Computed values

crystal & space group & case & method & remark & result & observed \\
\hline
Pt3Hf2Ca & #123 & - & WC & - & mean density of states in a window of roughly ±0.2 eV centred on EF 0.597 states/eV per atom & - \\
Zn2CuMg3 & #123 & - & DFT-PBEsol & - & minimum optical phonon frequency ω_min at the Γ point (imaginary modes negative) 94.58 cm^-1 & - \\
Sr2Nb2O7 & C2/m & on the lattice of Ca2Nb2O7 & DFT-HSE06 & - & calculated band gap 5.8 eV & unstrained Sr2Nb2O7 (phase not stated): band gap = 3.9 eV (indirect, with tail to 3.4 eV, photoelectrolysis quantum efficiency) \\
Ga2MnBaGe & #123 & - & revTPSS & doubtful: it includes the strain energy of another functional's geometry & ΔEf -0.4 eV/atom & - \\
Ta5Zr & #10 & - & SG4 & - & mean density of states in a window of roughly ±0.4 eV centred on EF 1.388 states/eV per atom & - \\
SrBi2O4 & C2/m & -2% uniaxial strain along [001] & PET-MAD-S 1.6+D3(BJ) (machine-learned potential) & - & strain energy per atom 0.526 meV per atom; uniaxial normal stress (compression negative) -0.429 GPa & - \\
ZnCoZr & #63 & - & DFT-HSE06 & - & elastic Debye temperature θD 391.4 K & - \\
Na2MgH4 & I4/mmm & - & DFT-HSE06 & - & ΔEf -0.2 eV/atom & - \\
AlMoNb & #74 & - & DFT-PBEsol & - & minimum optical phonon frequency ω_min at the Γ point (imaginary modes negative) 90.01 cm^-1; λ 0.532; electron MFP at room temperature 3.600 nm & - \\
MnSr2TeO6 & #225 & - & DFT-PBEsol & not the ground state & shear modulus (VRH average) 60.51 GPa; Young's modulus E in the Hill approximation 158.7 GPa; elastic modulus C11 201.4 GPa; elastic modulus C12 109.8 GPa; elastic modulus C44 72.93 GPa; maximum zone-centre vibrational frequency of the computational cell 609.8 cm^-1 & - \\
Pb3C2Ge & #44 & - & DFT-r2SCAN & - & minimum optical phonon frequency ω_min at the Γ point (imaginary modes negative) 45.78 cm^-1 & - \\
Al4Sb3N & Cm & - & DFT-r2SCAN & doubtful: the cell and its end members may not have kept one structure & ΔH_mix relative to AlN (P63mc) and AlSb (P63mc) 429.5 meV per atom & - \\